Relaxed structures from a DFT study of COOH adsorbed on Ir(111) precovered with 2.9 CH2CHCH2 per nm²

They can include metastable forms and reference structures, such as a clean host or a free molecule. Learned potentials proposed many of the starting structures, and made any amorphous part.

A slab (C10H16Ir96O2), relaxed in rev-vdW-DF2 with the first 64 atoms held:
124
Lattice="10.9144 0 0 -5.4572 9.4522 0 0 0 27.5" pbc="T T F"
Ir 1.364 0.788 6
Ir 4.093 0.788 6
Ir 6.822 0.788 6
Ir 9.55 0.788 6
Ir 0 3.151 6
Ir 2.729 3.151 6
Ir 5.457 3.151 6
Ir 8.186 3.151 6
Ir -1.364 5.514 6
Ir 1.364 5.514 6
Ir 4.093 5.514 6
Ir 6.822 5.514 6
Ir -2.729 7.877 6
Ir 0 7.877 6
Ir 2.729 7.877 6
Ir 5.457 7.877 6
Ir 0 0 8.228
Ir 2.729 0 8.228
Ir 5.457 0 8.228
Ir 8.186 0 8.228
Ir -1.364 2.363 8.228
Ir 1.364 2.363 8.228
Ir 4.093 2.363 8.228
Ir 6.822 2.363 8.228
Ir -2.729 4.726 8.228
Ir 0 4.726 8.228
Ir 2.729 4.726 8.228
Ir 5.457 4.726 8.228
Ir -4.093 7.089 8.228
Ir -1.364 7.089 8.228
Ir 1.364 7.089 8.228
Ir 4.093 7.089 8.228
Ir 0 1.575 10.456
Ir 2.729 1.575 10.456
Ir 5.457 1.575 10.456
Ir 8.186 1.575 10.456
Ir -1.364 3.938 10.456
Ir 1.364 3.938 10.456
Ir 4.093 3.938 10.456
Ir 6.822 3.938 10.456
Ir -2.729 6.301 10.456
Ir 0 6.301 10.456
Ir 2.729 6.301 10.456
Ir 5.457 6.301 10.456
Ir -4.093 8.665 10.456
Ir -1.364 8.665 10.456
Ir 1.364 8.665 10.456
Ir 4.093 8.665 10.456
Ir 1.364 0.788 12.684
Ir 4.093 0.788 12.684
Ir 6.822 0.788 12.684
Ir 9.55 0.788 12.684
Ir 0 3.151 12.684
Ir 2.729 3.151 12.684
Ir 5.457 3.151 12.684
Ir 8.186 3.151 12.684
Ir -1.364 5.514 12.684
Ir 1.364 5.514 12.684
Ir 4.093 5.514 12.684
Ir 6.822 5.514 12.684
Ir -2.729 7.877 12.684
Ir 0 7.877 12.684
Ir 2.729 7.877 12.684
Ir 5.457 7.877 12.684
Ir 2.731 0.005 14.905
Ir 1.37 2.341 14.936
Ir 6.836 2.347 14.924
Ir 9.56 2.342 14.927
Ir 4.104 2.365 14.931
Ir 0.008 4.708 14.873
Ir 2.745 4.726 14.911
Ir 5.449 4.723 14.918
Ir 8.169 4.726 14.885
Ir -1.378 7.089 14.882
Ir 1.375 7.083 14.898
Ir 4.102 7.084 14.919
Ir 6.818 7.087 14.926
Ir -5.439 9.446 14.907
Ir 2.745 9.442 14.915
Ir 0.022 9.451 14.925
Ir 6.829 3.918 17.043
Ir 1.33 3.966 17.041
Ir -0.041 6.275 17.045
Ir -1.34 8.63 17.026
Ir 4.154 8.638 17.04
Ir 5.478 1.548 17.139
Ir -1.373 3.977 17.053
Ir 1.365 8.649 17.101
Ir 0.033 1.6 17.22
Ir 2.774 1.567 17.162
Ir 8.189 1.593 17.153
Ir 4.058 3.957 17.16
Ir -2.721 6.289 17.188
Ir 2.711 6.317 17.222
Ir 5.468 6.261 17.161
Ir -4.041 8.672 17.158
C 2.335 7.007 19.044
C 4.941 1.39 19.185
C 3.565 1.964 19.158
C 3.581 3.458 19.184
C 6.093 6.062 19.195
C -3.49 6.731 19.176
O 1.695 8.099 19.177
C -3.611 8.218 19.197
C 9.726 1.012 19.284
C 8.387 1.564 19.281
C 0.014 1.777 19.368
H 4.351 9.373 19.416
H 4.99 0.345 19.528
H 2.599 3.859 19.487
H 6.15 5.006 19.5
H -2.695 8.72 19.538
H 7.629 0.891 19.689
H 5.665 2.002 19.749
H 8.315 2.59 19.665
H -0.092 2.824 19.672
H 0.89 1.276 19.78
H 2.832 1.478 19.824
H 4.391 3.874 19.815
H -2.707 6.293 19.819
H 5.339 6.593 19.802
H -4.476 8.571 19.787
H 3.18 5.611 19.98
O 2.709 6.442 20.2

A slab (C10H16Ir96O2), relaxed in rev-vdW-DF2 with the first 64 atoms held:
124
Lattice="10.9144 0 0 -5.4572 9.4522 0 0 0 27.5" pbc="T T F"
Ir 1.364 0.788 6
Ir 4.093 0.788 6
Ir 6.822 0.788 6
Ir 9.55 0.788 6
Ir 0 3.151 6
Ir 2.729 3.151 6
Ir 5.457 3.151 6
Ir 8.186 3.151 6
Ir -1.364 5.514 6
Ir 1.364 5.514 6
Ir 4.093 5.514 6
Ir 6.822 5.514 6
Ir -2.729 7.877 6
Ir 0 7.877 6
Ir 2.729 7.877 6
Ir 5.457 7.877 6
Ir 0 0 8.228
Ir 2.729 0 8.228
Ir 5.457 0 8.228
Ir 8.186 0 8.228
Ir -1.364 2.363 8.228
Ir 1.364 2.363 8.228
Ir 4.093 2.363 8.228
Ir 6.822 2.363 8.228
Ir -2.729 4.726 8.228
Ir 0 4.726 8.228
Ir 2.729 4.726 8.228
Ir 5.457 4.726 8.228
Ir -4.093 7.089 8.228
Ir -1.364 7.089 8.228
Ir 1.364 7.089 8.228
Ir 4.093 7.089 8.228
Ir 0 1.575 10.456
Ir 2.729 1.575 10.456
Ir 5.457 1.575 10.456
Ir 8.186 1.575 10.456
Ir -1.364 3.938 10.456
Ir 1.364 3.938 10.456
Ir 4.093 3.938 10.456
Ir 6.822 3.938 10.456
Ir -2.729 6.301 10.456
Ir 0 6.301 10.456
Ir 2.729 6.301 10.456
Ir 5.457 6.301 10.456
Ir -4.093 8.665 10.456
Ir -1.364 8.665 10.456
Ir 1.364 8.665 10.456
Ir 4.093 8.665 10.456
Ir 1.364 0.788 12.684
Ir 4.093 0.788 12.684
Ir 6.822 0.788 12.684
Ir 9.55 0.788 12.684
Ir 0 3.151 12.684
Ir 2.729 3.151 12.684
Ir 5.457 3.151 12.684
Ir 8.186 3.151 12.684
Ir -1.364 5.514 12.684
Ir 1.364 5.514 12.684
Ir 4.093 5.514 12.684
Ir 6.822 5.514 12.684
Ir -2.729 7.877 12.684
Ir 0 7.877 12.684
Ir 2.729 7.877 12.684
Ir 5.457 7.877 12.684
Ir 5.49 0.011 14.934
Ir 10.902 0.004 14.917
Ir -1.352 2.349 14.924
Ir 6.832 2.347 14.914
Ir 1.353 2.372 14.919
Ir 4.116 2.361 14.9
Ir -2.72 4.715 14.89
Ir 0.015 4.723 14.916
Ir 2.716 4.712 14.895
Ir 5.458 4.742 14.901
Ir -1.351 7.088 14.883
Ir 1.371 7.083 14.886
Ir 4.105 7.097 14.919
Ir 6.807 7.082 14.896
Ir -2.732 9.447 14.873
Ir 8.186 0.001 14.962
Ir 2.756 1.547 17.035
Ir 4.096 3.938 17.031
Ir 6.846 3.966 17.038
Ir 2.745 6.265 17.026
Ir -4.049 8.665 17.037
Ir -1.401 8.674 17.036
Ir -1.388 3.969 17.054
Ir -2.717 6.292 17.065
Ir 1.385 8.632 17.104
Ir 0.035 1.56 17.155
Ir 8.196 1.587 17.17
Ir -0.009 6.322 17.19
Ir 4.099 8.647 17.163
Ir 5.433 1.594 17.294
Ir 1.385 3.932 17.281
Ir 5.483 6.282 17.286
C 0.229 7.048 19.009
C 0.351 1.88 19.242
O 1.034 8.012 19.207
C 4.26 8.235 19.248
C 7.742 1.64 19.258
C 6.358 2.149 19.274
C 0.578 3.335 19.29
C 5.428 7.343 19.286
C 5.188 1.351 19.43
H 6.25 3.229 19.439
C 1.844 3.974 19.402
C 5.362 5.926 19.417
H -0.31 3.936 19.52
H -4.515 7.819 19.479
H 1.219 1.294 19.58
H 2.718 3.362 19.645
H 3.332 7.757 19.59
H 5.305 0.309 19.733
H 7.832 0.629 19.672
H 8.442 2.34 19.734
H 4.409 5.471 19.7
H -0.556 1.582 19.779
H 4.277 1.834 19.789
H 1.883 4.993 19.796
H 6.248 5.405 19.789
H -1.083 5.971 19.786
H 4.431 9.18 19.774
O -0.416 6.616 20.11

A slab (C10H16Ir96O2), relaxed in rev-vdW-DF2 with the first 64 atoms held:
124
Lattice="10.9144 0 0 -5.4572 9.4522 0 0 0 27.5" pbc="T T F"
Ir 1.364 0.788 6
Ir 4.093 0.788 6
Ir 6.822 0.788 6
Ir 9.55 0.788 6
Ir 0 3.151 6
Ir 2.729 3.151 6
Ir 5.457 3.151 6
Ir 8.186 3.151 6
Ir -1.364 5.514 6
Ir 1.364 5.514 6
Ir 4.093 5.514 6
Ir 6.822 5.514 6
Ir -2.729 7.877 6
Ir 0 7.877 6
Ir 2.729 7.877 6
Ir 5.457 7.877 6
Ir 0 0 8.228
Ir 2.729 0 8.228
Ir 5.457 0 8.228
Ir 8.186 0 8.228
Ir -1.364 2.363 8.228
Ir 1.364 2.363 8.228
Ir 4.093 2.363 8.228
Ir 6.822 2.363 8.228
Ir -2.729 4.726 8.228
Ir 0 4.726 8.228
Ir 2.729 4.726 8.228
Ir 5.457 4.726 8.228
Ir -4.093 7.089 8.228
Ir -1.364 7.089 8.228
Ir 1.364 7.089 8.228
Ir 4.093 7.089 8.228
Ir 0 1.575 10.456
Ir 2.729 1.575 10.456
Ir 5.457 1.575 10.456
Ir 8.186 1.575 10.456
Ir -1.364 3.938 10.456
Ir 1.364 3.938 10.456
Ir 4.093 3.938 10.456
Ir 6.822 3.938 10.456
Ir -2.729 6.301 10.456
Ir 0 6.301 10.456
Ir 2.729 6.301 10.456
Ir 5.457 6.301 10.456
Ir -4.093 8.665 10.456
Ir -1.364 8.665 10.456
Ir 1.364 8.665 10.456
Ir 4.093 8.665 10.456
Ir 1.364 0.788 12.684
Ir 4.093 0.788 12.684
Ir 6.822 0.788 12.684
Ir 9.55 0.788 12.684
Ir 0 3.151 12.684
Ir 2.729 3.151 12.684
Ir 5.457 3.151 12.684
Ir 8.186 3.151 12.684
Ir -1.364 5.514 12.684
Ir 1.364 5.514 12.684
Ir 4.093 5.514 12.684
Ir 6.822 5.514 12.684
Ir -2.729 7.877 12.684
Ir 0 7.877 12.684
Ir 2.729 7.877 12.684
Ir 5.457 7.877 12.684
Ir 5.456 0.004 14.893
Ir 8.192 0.005 14.898
Ir 1.359 2.369 14.898
Ir 4.097 2.36 14.893
Ir 6.823 2.357 14.904
Ir 9.551 2.359 14.924
Ir -2.715 4.72 14.896
Ir 0 4.729 14.904
Ir 2.75 4.733 14.927
Ir 5.461 4.735 14.909
Ir -4.083 7.087 14.924
Ir -1.35 7.072 14.926
Ir 1.373 7.083 14.938
Ir 4.093 7.083 14.94
Ir -5.452 9.445 14.908
Ir -2.731 9.43 14.887
Ir 2.707 1.551 17.034
Ir 1.395 3.918 17.031
Ir 6.835 3.947 17.018
Ir 4.066 8.703 17.048
Ir 0.04 1.583 17.149
Ir 4.105 3.942 17.11
Ir -2.7 6.265 17.146
Ir -1.372 8.674 17.054
Ir 1.352 8.713 17.065
Ir 5.425 1.581 17.223
Ir 8.152 1.579 17.173
Ir -1.351 3.909 17.167
Ir -0.004 6.329 17.161
Ir 2.76 6.334 17.241
Ir 5.507 6.307 17.168
Ir -4.106 8.689 17.155
C 4.943 2.206 19.04
C -0.098 2.149 19.194
C 8.346 2.199 19.203
C -1.317 3.011 19.165
O 4.387 3.336 19.205
C -3.23 6.16 19.2
C 6.312 6.737 19.168
C -4.593 8.226 19.183
C 1.619 5.731 19.275
C 0.29 6.327 19.271
H 1.676 4.641 19.405
C 2.847 6.443 19.395
H 0.811 2.66 19.538
H 7.472 2.771 19.542
H 5.353 8.658 19.476
H 7.714 5.127 19.572
H 0.262 7.358 19.648
H -0.482 5.704 19.733
H -2.5 6.786 19.741
H 2.804 7.483 19.733
H -0.228 1.218 19.769
H 8.433 1.271 19.796
H -1.304 3.898 19.823
H 3.699 5.871 19.765
H 5.576 6.238 19.819
H -3.781 8.678 19.78
H 5.572 0.661 19.876
O 5.152 1.5 20.163

A slab (C10H16Ir96O2), relaxed in rev-vdW-DF2 with the first 64 atoms held:
124
Lattice="10.9144 0 0 -5.4572 9.4522 0 0 0 27.5" pbc="T T F"
Ir 1.364 0.788 6
Ir 4.093 0.788 6
Ir 6.822 0.788 6
Ir 9.55 0.788 6
Ir 0 3.151 6
Ir 2.729 3.151 6
Ir 5.457 3.151 6
Ir 8.186 3.151 6
Ir -1.364 5.514 6
Ir 1.364 5.514 6
Ir 4.093 5.514 6
Ir 6.822 5.514 6
Ir -2.729 7.877 6
Ir 0 7.877 6
Ir 2.729 7.877 6
Ir 5.457 7.877 6
Ir 0 0 8.228
Ir 2.729 0 8.228
Ir 5.457 0 8.228
Ir 8.186 0 8.228
Ir -1.364 2.363 8.228
Ir 1.364 2.363 8.228
Ir 4.093 2.363 8.228
Ir 6.822 2.363 8.228
Ir -2.729 4.726 8.228
Ir 0 4.726 8.228
Ir 2.729 4.726 8.228
Ir 5.457 4.726 8.228
Ir -4.093 7.089 8.228
Ir -1.364 7.089 8.228
Ir 1.364 7.089 8.228
Ir 4.093 7.089 8.228
Ir 0 1.575 10.456
Ir 2.729 1.575 10.456
Ir 5.457 1.575 10.456
Ir 8.186 1.575 10.456
Ir -1.364 3.938 10.456
Ir 1.364 3.938 10.456
Ir 4.093 3.938 10.456
Ir 6.822 3.938 10.456
Ir -2.729 6.301 10.456
Ir 0 6.301 10.456
Ir 2.729 6.301 10.456
Ir 5.457 6.301 10.456
Ir -4.093 8.665 10.456
Ir -1.364 8.665 10.456
Ir 1.364 8.665 10.456
Ir 4.093 8.665 10.456
Ir 1.364 0.788 12.684
Ir 4.093 0.788 12.684
Ir 6.822 0.788 12.684
Ir 9.55 0.788 12.684
Ir 0 3.151 12.684
Ir 2.729 3.151 12.684
Ir 5.457 3.151 12.684
Ir 8.186 3.151 12.684
Ir -1.364 5.514 12.684
Ir 1.364 5.514 12.684
Ir 4.093 5.514 12.684
Ir 6.822 5.514 12.684
Ir -2.729 7.877 12.684
Ir 0 7.877 12.684
Ir 2.729 7.877 12.684
Ir 5.457 7.877 12.684
Ir 5.452 0.014 14.935
Ir -1.363 2.369 14.887
Ir 1.375 2.374 14.904
Ir 4.103 2.364 14.912
Ir 6.814 2.352 14.907
Ir -2.709 4.734 14.93
Ir 0.002 4.73 14.887
Ir 5.457 4.71 14.9
Ir -4.078 7.067 14.904
Ir -1.367 7.086 14.906
Ir 1.375 7.08 14.908
Ir 4.089 7.079 14.908
Ir -2.707 9.44 14.889
Ir 2.73 9.443 14.89
Ir 5.451 9.437 14.885
Ir 2.737 4.735 14.982
Ir 0.016 1.514 17.036
Ir 2.707 1.542 17.044
Ir 8.208 1.561 17.049
Ir 0.023 6.3 17.032
Ir 5.488 6.274 17.039
Ir -4.101 8.667 17.031
Ir 1.373 8.662 17.041
Ir 1.373 3.908 17.114
Ir 6.851 3.924 17.05
Ir -1.374 8.643 17.148
Ir -1.334 3.893 17.213
Ir 4.133 3.914 17.157
Ir 4.101 8.669 17.151
Ir 5.488 1.553 17.313
Ir -2.735 6.284 17.314
Ir 2.734 6.305 17.294
C -0.559 3.69 19.022
O 0.694 3.784 19.203
C -1.582 8.275 19.245
C 4.626 2.113 19.301
C 4.297 3.55 19.255
C -1.913 6.837 19.305
C 3.598 6.926 19.304
C 3.951 8.356 19.252
C 5.952 1.603 19.418
C -3.245 6.343 19.414
C 2.264 6.443 19.407
H 3.796 1.439 19.54
H 4.408 6.229 19.548
H -1.094 6.162 19.576
H -4.044 7.057 19.637
H 1.475 7.175 19.614
H -2.396 8.906 19.633
H 6.753 2.311 19.653
H 3.328 3.771 19.719
H 5.096 4.181 19.67
H -0.634 8.506 19.747
H 4.921 8.588 19.71
H 3.166 9.014 19.653
H 6.114 0.605 19.83
H 8.715 3.352 19.841
H 7.504 5.345 19.827
H 2.073 5.453 19.822
O -1.274 3.463 20.143

A slab (C10H16Ir96O2), relaxed in rev-vdW-DF2 with the first 64 atoms held:
124
Lattice="10.9144 0 0 -5.4572 9.4522 0 0 0 27.5" pbc="T T F"
Ir 1.364 0.788 6
Ir 4.093 0.788 6
Ir 6.822 0.788 6
Ir 9.55 0.788 6
Ir 0 3.151 6
Ir 2.729 3.151 6
Ir 5.457 3.151 6
Ir 8.186 3.151 6
Ir -1.364 5.514 6
Ir 1.364 5.514 6
Ir 4.093 5.514 6
Ir 6.822 5.514 6
Ir -2.729 7.877 6
Ir 0 7.877 6
Ir 2.729 7.877 6
Ir 5.457 7.877 6
Ir 0 0 8.228
Ir 2.729 0 8.228
Ir 5.457 0 8.228
Ir 8.186 0 8.228
Ir -1.364 2.363 8.228
Ir 1.364 2.363 8.228
Ir 4.093 2.363 8.228
Ir 6.822 2.363 8.228
Ir -2.729 4.726 8.228
Ir 0 4.726 8.228
Ir 2.729 4.726 8.228
Ir 5.457 4.726 8.228
Ir -4.093 7.089 8.228
Ir -1.364 7.089 8.228
Ir 1.364 7.089 8.228
Ir 4.093 7.089 8.228
Ir 0 1.575 10.456
Ir 2.729 1.575 10.456
Ir 5.457 1.575 10.456
Ir 8.186 1.575 10.456
Ir -1.364 3.938 10.456
Ir 1.364 3.938 10.456
Ir 4.093 3.938 10.456
Ir 6.822 3.938 10.456
Ir -2.729 6.301 10.456
Ir 0 6.301 10.456
Ir 2.729 6.301 10.456
Ir 5.457 6.301 10.456
Ir -4.093 8.665 10.456
Ir -1.364 8.665 10.456
Ir 1.364 8.665 10.456
Ir 4.093 8.665 10.456
Ir 1.364 0.788 12.684
Ir 4.093 0.788 12.684
Ir 6.822 0.788 12.684
Ir 9.55 0.788 12.684
Ir 0 3.151 12.684
Ir 2.729 3.151 12.684
Ir 5.457 3.151 12.684
Ir 8.186 3.151 12.684
Ir -1.364 5.514 12.684
Ir 1.364 5.514 12.684
Ir 4.093 5.514 12.684
Ir 6.822 5.514 12.684
Ir -2.729 7.877 12.684
Ir 0 7.877 12.684
Ir 2.729 7.877 12.684
Ir 5.457 7.877 12.684
Ir 2.731 0.004 14.918
Ir -1.361 2.361 14.922
Ir 1.375 2.357 14.9
Ir 4.101 2.357 14.937
Ir 6.823 2.358 14.909
Ir -2.727 4.727 14.908
Ir 0.006 4.711 14.889
Ir 2.754 4.719 14.907
Ir 5.467 4.722 14.916
Ir -4.086 7.088 14.934
Ir -1.37 7.093 14.892
Ir 1.377 7.078 14.906
Ir 4.107 7.074 14.9
Ir 0.013 9.447 14.936
Ir 2.729 9.448 14.915
Ir -5.446 9.45 14.895
Ir 6.857 3.919 17.038
Ir 1.382 3.962 17.027
Ir -0.03 6.296 17.04
Ir 4.115 8.652 17.014
Ir 8.198 1.544 17.144
Ir 5.492 1.576 17.15
Ir 1.352 8.649 17.124
Ir -1.37 8.653 17.058
Ir -0.006 1.584 17.153
Ir 2.699 1.588 17.153
Ir 4.109 3.923 17.208
Ir -1.324 3.953 17.155
Ir -2.697 6.275 17.164
Ir 2.732 6.304 17.211
Ir 5.485 6.299 17.189
Ir -4.11 8.686 17.155
C 2.294 6.935 19.038
C 8.829 1.359 19.175
C -0.745 2.013 19.156
C 2.888 2.125 19.206
C 5.364 2.145 19.194
C 4.121 2.969 19.191
C -0.842 3.502 19.184
C -3.308 6.085 19.198
C 6.28 6.762 19.183
O 1.683 8.034 19.204
C -4.51 8.249 19.203
H 8.842 0.308 19.495
H 6.25 2.713 19.512
H 0.084 4.004 19.503
H 7.546 5.031 19.504
H 1.995 2.656 19.562
H 5.496 8.758 19.553
H 3.011 1.179 19.761
H 5.294 1.204 19.767
H 0.033 1.558 19.795
H 8.075 1.905 19.766
H -1.686 3.885 19.782
H 5.505 6.332 19.841
H -2.531 6.605 19.784
H -3.632 8.614 19.764
H 4.141 3.821 19.9
H 3.051 5.449 19.878
O 2.596 6.269 20.164

A slab (C9H15Ir96), relaxed in rev-vdW-DF2 with the first 64 atoms held:
120
Lattice="10.9144 0 0 -5.4572 9.4522 0 0 0 27.5" pbc="T T F"
Ir 1.364 0.788 6
Ir 4.093 0.788 6
Ir 6.822 0.788 6
Ir 9.55 0.788 6
Ir 0 3.151 6
Ir 2.729 3.151 6
Ir 5.457 3.151 6
Ir 8.186 3.151 6
Ir -1.364 5.514 6
Ir 1.364 5.514 6
Ir 4.093 5.514 6
Ir 6.822 5.514 6
Ir -2.729 7.877 6
Ir 0 7.877 6
Ir 2.729 7.877 6
Ir 5.457 7.877 6
Ir 0 0 8.228
Ir 2.729 0 8.228
Ir 5.457 0 8.228
Ir 8.186 0 8.228
Ir -1.364 2.363 8.228
Ir 1.364 2.363 8.228
Ir 4.093 2.363 8.228
Ir 6.822 2.363 8.228
Ir -2.729 4.726 8.228
Ir 0 4.726 8.228
Ir 2.729 4.726 8.228
Ir 5.457 4.726 8.228
Ir -4.093 7.089 8.228
Ir -1.364 7.089 8.228
Ir 1.364 7.089 8.228
Ir 4.093 7.089 8.228
Ir 0 1.575 10.456
Ir 2.729 1.575 10.456
Ir 5.457 1.575 10.456
Ir 8.186 1.575 10.456
Ir -1.364 3.938 10.456
Ir 1.364 3.938 10.456
Ir 4.093 3.938 10.456
Ir 6.822 3.938 10.456
Ir -2.729 6.301 10.456
Ir 0 6.301 10.456
Ir 2.729 6.301 10.456
Ir 5.457 6.301 10.456
Ir -4.093 8.665 10.456
Ir -1.364 8.665 10.456
Ir 1.364 8.665 10.456
Ir 4.093 8.665 10.456
Ir 1.364 0.788 12.684
Ir 4.093 0.788 12.684
Ir 6.822 0.788 12.684
Ir 9.55 0.788 12.684
Ir 0 3.151 12.684
Ir 2.729 3.151 12.684
Ir 5.457 3.151 12.684
Ir 8.186 3.151 12.684
Ir -1.364 5.514 12.684
Ir 1.364 5.514 12.684
Ir 4.093 5.514 12.684
Ir 6.822 5.514 12.684
Ir -2.729 7.877 12.684
Ir 0 7.877 12.684
Ir 2.729 7.877 12.684
Ir 5.457 7.877 12.684
Ir 5.476 0.021 14.908
Ir 8.199 0.011 14.926
Ir -1.352 2.341 14.923
Ir 6.831 2.348 14.918
Ir 1.359 2.364 14.925
Ir 4.117 2.36 14.911
Ir 0.016 4.704 14.898
Ir 2.72 4.709 14.906
Ir 5.454 4.74 14.907
Ir 8.189 4.709 14.89
Ir -1.359 7.087 14.882
Ir 1.376 7.088 14.88
Ir 4.108 7.093 14.923
Ir 6.805 7.081 14.9
Ir -2.732 9.447 14.883
Ir 5.449 9.45 14.927
Ir 2.759 1.542 17.047
Ir 4.098 3.933 17.043
Ir -1.385 3.963 17.047
Ir 6.844 3.963 17.041
Ir 2.7 6.291 17.046
Ir 1.371 8.62 17.049
Ir -4.038 8.663 17.046
Ir -2.695 6.293 17.064
Ir 0.003 6.314 17.062
Ir -1.359 8.639 17.051
Ir 0.034 1.559 17.164
Ir 8.189 1.573 17.166
Ir 4.078 8.645 17.172
Ir 5.439 1.567 17.305
Ir 1.379 3.95 17.282
Ir 5.481 6.281 17.277
C 0.307 1.926 19.249
C 7.737 1.636 19.253
C 6.317 2.044 19.297
C 0.517 3.385 19.285
C 5.436 7.333 19.28
C 4.267 8.228 19.255
C 5.229 1.133 19.418
C 1.787 4.018 19.408
C 5.372 5.916 19.409
H 6.121 3.097 19.532
H -0.371 3.998 19.491
H -4.507 7.81 19.47
H 5.44 0.084 19.645
H 1.178 1.357 19.606
H 3.346 7.742 19.607
H 7.902 0.636 19.675
H 8.393 2.38 19.724
H 2.652 3.405 19.68
H 4.421 5.459 19.696
H 4.274 1.494 19.807
H -0.604 1.62 19.775
H 1.822 5.048 19.772
H 6.262 5.394 19.771
H 4.443 9.171 19.783
